First-principles data

crystal & symmetry & system & method & surface energy [J/m^2] \\
\hline
KAgBr2 & P-3m1, trigonal & (10-10) surface plane, 11.0 Å thick & r2SCAN & 0.16 \\
B2 CoAl & Pm-3m & (110) surface, 10.1 Å film & MACE-MPA-0 (machine-learned potential) & 2.10 \\